First-principles data

We ran rSCAN on CsRbNaP (P6$_{3}$mc, no. 186) and found that its E$_{mix}$ (ref. Rb$_{2}$NaP and Cs$_{2}$NaP, both P63/mmc) is 7.394 meV/atom.